1. Ba2IrH (space group P3m1): r2SCAN volume 33 Å³ per atom
2. Si: the Si(001) surface with 2 C and 1 O added, structure dbc1fb: our DFT code (PBEsol) energy from the start -1.24 eV
3. Be in Al10Ga26N36: VASP (PBE+U) level above the valence edge 0.6793 eV, log10 of the hole capture coefficient -4.35 cm³/s, DLTS peak temperature 264 K, luminescence energy 2.12 eV
4. SrMo2As2 (space group I4/mmm): r2SCAN formation energy -0.6 eV per atom
5. cadmium dichloride (space group R3̄m): r2SCAN+D4 holes' least distance to the next band, among the states near their edge 0.00 eV, hole mass in the lightest direction 1.15 mₑ, hole mass in the heaviest direction 2.60 mₑ, holes' distance to the next band at their edge 0.08 eV
6. Ba₅Nb₂O₁₀ (space group C2): r2SCANh net magnetic moment 0.0 μB per atom
7. NV⁻ colour centre in diamond with strain components (−1.4%, +0.4%, +1%): our DFT code (PBE, 216 sites) zero-field splitting D 2404 MHz, rhombic splitting E 8.81 MHz, contact coupling a of ¹³C at C1 126 MHz
8. Y2Ir2Al (space group C2/c): r2SCAN volume 20 Å³ per atom
9. rock-salt yttrium(II) oxide, (111) facet: PBE surface energy 0.7 J/m²
10. PaRu₃B (space group Pm3̄m): r2SCAN density 12.45 g/cm³, energy above competing phases -37 meV/atom, cohesive energy 6.92 eV/atom, states at Fermi level 0.33 per eV per atom
11. π-thulium orthoborate: r2SCAN formation energy -3.4 eV per atom
12. KBICl3 (space group P21): r2SCAN net magnetic moment 0.0 μB per atom
13. potarite (PdHg) (space group P4/mmm): r2SCAN density 14.57 g/cm³, energy above competing phases -24 meV/atom, cohesive energy 2.51 eV/atom, states at Fermi level 0.25 per eV per atom [experimental value: density = 15.03 g/cm³ (potarite, calculated from X-ray cell)]
14. GaSb at a strain of +1.3%: HSE with spin-orbit coupling, exact exchange interpolated by composition height of the lowest X or L valley 0.245 eV
15. Al2H3F3 (space group R-3), Be on Al's site: r2SCAN, against HSE06's band edges defect's donor level, below the conduction-band bottom 1.42 eV, dopant's acceptor level above the valence-band top 3.16 eV, defect's deepest level, from the nearer band edge 1.42 eV
16. IrPtSi3 (space group P-3m1): r2SCAN formation energy -0.6 eV per atom